DFT results

Formula  System  Method  Remark  Thermodynamic threshold energy at 0 K [eV]
gas-phase dissociative electron attachment e⁻ + CoCp(NH3) → Co(NH3) + Cp⁻  -  PBE0-D3(BJ)//ωB97X-D3(BJ)  not checked against measurements; a ground state's spin is unsure  1.65
gas-phase reaction e + VCl → Cl⁺ + V + 2e  -  B2GP-PLYP-D3(BJ)//ωB97X-D3(BJ)  not checked against measurements; a ground state's spin is unsure  17.07
gas-phase dissociative electron attachment e⁻ + AlMe(SiH3) → Al(SiH3)⁻ + CH3  -  ωB97M-V//ωB97X-D3(BJ)  not checked against measurements  1.40
the gas-phase dissociative electron attachment e⁻ + LaCl2I → LaCl2 + I⁻  -  r2SCAN-D4//ωB97X-D3(BJ)  not checked against measurements  0.81
formation of the WCl3⁺/Br⁻ ion pair in electron collisions with free WCl3Br molecules  -  ωB97M-V//ωB97X-D3(BJ)  not checked against measurements; a ground state's spin is unsure  8.18
gas-phase dissociative ionization e⁻ + SnCl2(SMe2) → SnCl2⁺ + Me2S + 2 e⁻  -  PBE0-D3(BJ)//ωB97X-D3(BJ)  not checked against measurements  10.76
dissociative electron attachment to gas-phase SiHF2I yielding I⁻ and SiHF2  -  r2SCAN-D4//ωB97X-D3(BJ)  not checked against measurements  0.27
formation of the TaCl⁺/Br⁻ ion pair in electron collisions with free TaClBr molecules  -  ωB97M-V//ωB97X-D3(BJ)  not checked against measurements; a ground state's spin is unsure  8.54
formation of the SiClI⁺/H⁻ ion pair in electron collisions with free SiHClI molecules  -  r2SCAN-D4//ωB97X-D3(BJ)  not checked against measurements  10.41
gas-phase electron-impact dissociative ionization MoH3 + e⁻ → H⁺ + MoH2 + 2e⁻  -  r2SCAN-D4//ωB97X-D3(BJ)  not checked against measurements  16.04
gas-phase dissociative ionization e⁻ + C6H5I → Ph + I⁺ + 2 e⁻  parent molecule: iodobenzene  PBE0-D3(BJ)//ωB97X-D3(BJ)  -  13.22
gas-phase dissociative electron attachment e⁻ + Ni(dmamp) → Ni + dmamp⁻  dmamp: 1-dimethylamino-2-methyl-2-propoxo  PBE0-D3(BJ)//ωB97X-D3(BJ)  not checked against measurements; the double hybrid and the other functionals disagree  1.68
the gas-phase dissociative ionization e⁻ + Me2C=CH2 → CH3C(CH)CH3⁺ (rearranged) + H + 2 e⁻  parent molecule: isobutene  CCSD(T)//ωB97X-D3(BJ)  -  11.95
gas-phase dissociative ionization e⁻ + Ti(OiPr)4 → Ti(OiPr)3⁺ + OiPr + 2 e⁻  -  PBE0-D3(BJ)//ωB97X-D3(BJ)  not checked against measurements  10.29
gas-phase dissociative ionization e⁻ + P(tBu)Cl2 → P(tBu)Cl⁺ + Cl + 2 e⁻  -  ωB97M-V//ωB97X-D3(BJ)  not checked against measurements  11.22
electron-induced cleavage of a free AlO(OH) molecule into neutral AlO, the OH⁺ fragment ion and 2 outgoing electrons  -  B2GP-PLYP-D3(BJ)//ωB97X-D3(BJ)  not checked against measurements  17.89
gas-phase dissociative ionization e⁻ + LaCl2(NHMe) → LaCl(NHMe) + Cl⁺ + 2 e⁻  -  B2GP-PLYP-D3(BJ)//ωB97X-D3(BJ)  not checked against measurements  18.25
gas-phase dissociative ionization e⁻ + InF3(OMe2) → InF3 + Me2O⁺ + 2 e⁻  -  r2SCAN-D4//ωB97X-D3(BJ)  not checked against measurements  10.65
gas-phase dissociative electron attachment e⁻ + Al(nBu)Cl2 → AlCl2⁻ + nBu  -  CCSD(T)//ωB97X-D3(BJ)  not checked against measurements  1.09
formation of the SbO⁺/OH⁻ ion pair in electron collisions with free SbO(OH) molecules  -  ωB97M-V//ωB97X-D3(BJ)  not checked against measurements  10.09
the gas-phase dissociative ionization e⁻ + ZnMe2(NCMe) → ZnMe2 + MeCN⁺ + 2 e⁻  NCMe: acetonitrile  B2GP-PLYP-D3(BJ)//ωB97X-D3(BJ)  not checked against measurements  12.23
gas-phase DEA channel Cu(allyl) + e⁻ → allyl⁻ + Cu  -  PBE0-D3(BJ)//ωB97X-D3(BJ)  not checked against measurements  1.26
gas-phase dissociative electron attachment e⁻ + CuCp(py) → Cu(py)⁻ (as loosely held pieces) + Cp  py: pyridine  ωB97M-V//ωB97X-D3(BJ)  not checked against measurements  2.47
gas-phase dissociative electron attachment e⁻ + Al(CH2SiMe3)Cl2 → Al(CH2SiMe3)Cl + Cl⁻  -  PBE0-D3(BJ)//ωB97X-D3(BJ)  not checked against measurements  1.46
electron-attachment-induced fragmentation of vapor-phase GaCl2(OH) into GaCl(OH)⁻ and neutral Cl  -  PBE0-D3(BJ)//ωB97X-D3(BJ)  not checked against measurements  1.55
non-resonant production of the Se⁺/F⁻ ion pair by electron impact on gaseous SeF  -  CCSD(T)//ωB97X-D3(BJ)  not checked against measurements  9.61
gas-phase dissociative electron attachment e⁻ + iPr → CH3CH + CH3⁻  parent molecule: isopropyl radical  ωB97M-V//ωB97X-D3(BJ)  not checked against measurements; a ground state's spin is unsure  4.17
electron-attachment-induced fragmentation of vapor-phase PO2F into PO2⁻ and neutral F  -  CCSD(T)//ωB97X-D3(BJ)  not checked against measurements  1.75
gas-phase ion-pair formation e⁻ + Ge(OH)(acac) → Ge(acac)⁺ + OH⁻ + e⁻  acac: acetylacetonato  r2SCAN-D4//ωB97X-D3(BJ)  not checked against measurements  8.25
gas-phase dissociative ionization e⁻ + SiMe(NC4H8) → Si(NC4H8)⁺ + CH3 + 2 e⁻  ligand: pyrrolidino  B2GP-PLYP-D3(BJ)//ωB97X-D3(BJ)  not checked against measurements  9.20
the gas-phase dissociative ionization e⁻ + MgMe(NH2) → Mg(NH2) + CH3⁺ + 2 e⁻  -  PBE0-D3(BJ)//ωB97X-D3(BJ)  not checked against measurements  12.59
gas-phase dissociative ionization e⁻ + Hguan → CH3CHNHC(N(CH3)2)NCH(CH3)2 + CH3⁺ + 2 e⁻  parent molecule: N,N'-diisopropyl-N'',N''-dimethylguanidine  B2GP-PLYP-D3(BJ)//ωB97X-D3(BJ)  this method's mean absolute error is over its lab check's limit  13.18